MACE-MPA-0 (machine-learned potential) predicts that Sr3SnSe [P3m1] has a minimum optical phonon frequency ω_min at the Γ point (imaginary modes negative) of 31.94 1/cm.